Ni(CH3N(CH2)CH2CH(CH3)O)(dmap) adsorbed on Ni-terminated δ-Ni2Si(100) (axes b < a < c), dmap: 1-dimethylamino-2-propoxide
functional: rev-vdW-DF2
total net Bader charge summed over the adsorbate atoms: -1.35 e
adsorption-induced work function shift Δφ for a surface area of 1.57 nm² per adsorbate: -1.61 eV
highest unscaled harmonic adsorbate frequency ω_max: 3059 cm-1

clean Ru(0001), Si atom (in C3H7Cl2Si; bonded to C and 2 Cl, and to Ru of the surface) of reacted Si(nPr)Cl3 (split into C3H7Cl2Si (on Ru) and Cl (on Ru)), adsorbate coverage of 0.99 per nm²
functional: PBEsol ΔSCF on r2SCAN+rVV10 geometries
remark: not checked against measurements; other products may be lower
core-level Si 2p3/2 binding-energy shift (relative to Si bonded to C and 3 Cl in gaseous Si(nPr)Cl3, after adding the adsorbate-free surface's work function): -2.79 eV

SnMe(NMe2)3 adsorbed on α-cristobalite SiO2(101) with 4.9 single silanols per nm², coverage 0.61 × 10¹⁴ cm⁻², molecular state
functional: rev-vdW-DF2//r2SCAN+rVV10
remark: the same calculation in r2SCAN+rVV10 missed its lab check
E_slab+ads − E_slab − E_ads,free: -1.34 eV

low-density non-crystalline InGaZnO4 (mass density 4.75 g/cm³), O atom (bonded to 2 In and 1 Ga; 2.72 Å from the defect) at an O vacancy holding one H (charge +1; as H on metal; the missing O was bonded to 1 In, 1 Ga and 1 Zn; nearest metals Zn at 1.8 Å, Ga at 2.2 Å, In at 2.2 Å, Ga at 3.2 Å and Zn at 3.7 Å)
functional: HSE06 on r2SCAN geometries
remark: such values missed their lab check; a learned potential made the glass
NQCC C_Q for ¹⁷O: 4.40 MHz

isolated system of two neutral nitrogen atoms, spin-polarized (unrestricted), lowest state found
functional: scalar-relativistic CCSD(T)
remark: less sure, as one determinant describes the pair poorly; unlike r2SCAN's
N↑ − N↓ at 0.3 Å separation: 0.00

CH4(ads) → CH3(ads) + H(ads) on Si-terminated Mo5Si3(110)
functional: rev-vdW-DF2
carbon-hydrogen distance in the activated complex (bond being broken): 1.47 Å
TS imaginary mode frequency with a frozen slab (absolute value): 933 cm-1
net Bader charge of the adsorbate at the transition state: -0.29 e
change in forward activation energy on including zero-point energy: -0.12 eV

amorphous Ga-Zn oxide (Ga:Zn = 1:2), Zn atom (bonded to 4 O at 1.93 to 2.01 Å), defect-free, quenched sample 1
functional: r2SCAN with semicore states
remark: such values missed their lab check; a learned potential made the glass
⁶⁷Zn quadrupolar coupling constant C_Q: 24.7 MHz

the reaction CH2CHCH2* → CH2CHCH* + H* on Si-terminated IrSi(011) (axes b < a < c)
functional: harmonic transition-state theory on rev-vdW-DF2
remark: this method missed its lab check on barriers
log₁₀ of the forward rate constant k_f (s⁻¹) at 200 °C: 2.3
log₁₀ of the forward rate constant k_f (s⁻¹) at 300 °C: 4.2
log₁₀ of the forward rate constant k_f (s⁻¹) at 400 °C: 5.5
log10 of the reverse rate constant in s⁻¹ at 300 °C, per site at unit coverages: 4.7